When the (100) surface of TiRh2Al (I4/mmm) (8.2 Å film) is calculated with DFT (PBEsol), the surface energy σ is 2.4 J/m². We ran DFT (r2SCAN) on tetragonal MnCoPt₂Pd₂Ni₁₀ (#139) and found that its cell volume per atom is 12 Å³ per atom. We ran DFT (PBEsol) on V_Mo× (site 2 of 3) in orthorhombic Mo₄NiCuAl₁₀ (#47) (supercell size: 32 atoms, reference: pure elements) and found that its formation energy is 1.9 eV. We ran DFT (PBEsol) on Y4SbP2Bi (P4/mmm) and found that its density of states within about 0.4 eV of the Fermi energy is 0.138 states/eV per atom and its excess enthalpy over a mechanical mixture of Pm-3m Y₄Sb₃Bi and Pm-3m Y₄P₃Bi is 48.77 meV/atom. When the (1 0 0) orthorhombic ScTa₂Ru surface (#71) (t_film = 9.5 Å) is calculated with DFT (PBEsol), the surface energy σ is 2.7 J/m². We ran MS-PBEl on V_La× (site 1 of 2) in tetragonal CaLa₄Te₅ (#139) (supercell size: 50 atoms, reference: pure elements) (remark: doubtful: it includes the strain energy of another functional's geometry) and found that its formation energy is 1.4 eV. When the (0 0 1) triclinic Sn₂HgBi₂ surface (#2) (t_film = 23.0 Å) is calculated with DFT (LDA), the electron work function is 4.3 eV. We ran OFR2 on Ru_V in cubic V₃Si (on 1 of 24 sublattice sites) and found that its density of states within about 0.4 eV of the Fermi energy is 1.115 states/eV per atom. When cubic Ca₆HfSe₂S₆ (#225) is calculated with PET-OMAD-S (machine-learned potential), the formation energy from the elements is -2.0 eV/atom. We ran DFT (PBEsol) on Nb_Ta (site 2 of 3) in tetragonal Ta₆Mo (#139) (on 1 of 30 sublattice sites) and found that its density of states within about 0.4 eV of the Fermi energy is 1.160 states/eV per atom. We ran DFT (PBEsol) on the (1 0 0) tetragonal Pd₆ZnSi surface (#139) (t_film = 6.1 Å) and found that its electron work function is 5.1 eV. We ran DFT (r2SCAN) on In substituting for Cu in Cu2HgSnTe4 (I-42m) (1 in 8) and found that its unit cell dimension a is 6.320 angstrom, its c is 12.58 angstrom, its avg. dopant–NN distance (4 neighbors) is 2.836 angstrom and its change in average atomic volume is 3.733 %. We ran DFT (r2SCAN) on the (0001) trigonal SrAg₂S₂ surface (#164) (t_film = 13.8 Å) and found that its EA is 3.5 eV. We ran DFT (PBEsol) on Ba_Sr× in cubic ordered Ba₀.₅Sr₀.₂₅Ca₀.₂₅ (#216) (32-atom supercell) and found that its density of states within about 0.4 eV of the Fermi energy is 1.416 states/eV per atom. We ran hybrid DFT (HSE06) on the (1 0 0) orthorhombic K₂PtAs₂ surface (#63) (t_film = 12.6 Å) and found that its calculated minimum direct energy gap is 0.569 eV. When the (110) surface of BaAu2 (I41/amd) (9.4 Å film) is calculated with hybrid DFT (HSE06) (remark: doubtful), the density of states within about 0.2 eV of the Fermi energy is 0.308 states/eV per atom.